At the RPBE level, CoRaO<sub>2</sub>(010) surface (No. 63) shows an E<sub>ad</sub> of H using RPBE of 0.18 eV, an E<sub>ad</sub> of O using RPBE of 0.97 eV and a difference in energy of adsorption (H minus O) at the GGA-RPBE level of -0.79 eV.
At the RPBE level, Hf2Zn3 (Cmcm) shows an E<sub>ad</sub> of H using RPBE of -0.79 eV.